crystal, system, functional, remark, "Ru 3d5/2 binding energy (referenced to the Fermi level, calibrated to one measured line) [eV]", Ru 3d5/2 relative binding energy (substrate line set to zero) [eV]
Ru(0001) slab with H adatoms in threefold fcc sites at full monolayer coverage, "surface Ru atom (bonded to 2 H and 9 Ru, and to C of the adsorbate; 0.1 Å above the adsorbate-free surface's top heavy atom) beside intact adsorbed CF2, 0.99 nm⁻² coverage", RPBE ΔSCF on r²SCAN+rVV10 geometries, "its lab check passed, but had no case like this; at best metastable, as a reacted form is lower; a bond of the surface opens", 279.88, -0.12